Calculated properties

At the TPSSh level, LuCuSe2 in Pnma shows a calculated energy band gap of 2.0 eV.

At the DFT-HSE06 level, monoclinic PbCd$_{3}$Te$_{4}$ in Cm shows a calculated energy band gap of 1.4 eV.

According to PBEsol+DMFT, rhombohedral ZnCrF$_{6}$ in R-3 ([0001] axis strained uniaxially by +1.2%) has a calculated energy band gap of 0.5 eV.

According to DFT-r2SCAN, monoclinic ScHOSe in P2$_{1}$/m has a calculated energy band gap of 1.7 eV.

According to HSEsol, cubic ordered Mg$_{0.5}$Zn$_{0.5}$Rh in Fm-3m (constrained to the MgRh$_{2}$Si lattice) has a calculated energy band gap of 0.0 eV.

At the DFT-HSE06 level, KNa4CuO2Se in P4/mmm shows a calculated energy band gap of 2.8 eV.

At the r2SCAN+rVV10 level, trigonal W$_{2}$Si in P-3m1 (constrained to the W$_{2}$Al lattice) shows a calculated energy band gap of 0.0 eV.

At the DD-r2SCANH level, Cd3ZnS3Te in Pm (-0.5% biaxial strain in the (010) plane) shows a calculated energy band gap of 2.2 eV.

According to DFT (LDA), rhombohedral In$_{4}$BP$_{5}$ in R3m (constrained to the Ga$_{4}$BP$_{5}$ lattice) has a calculated energy band gap of 0.0 eV.

According to DFT-r2SCAN, tetragonal NaLaYAg in P4mm has a calculated energy band gap of 0.0 eV.

According to HISS, CH4 in C2/c (at 2 GPa) has a calculated energy band gap of 10.4 eV.

At the DD-RSH-CAM level, rhombohedral KSc$_{2}$NbO$_{6}$ in R3 (constrained to the KLu$_{2}$NbO$_{6}$ lattice) shows a calculated energy band gap of 6.5 eV.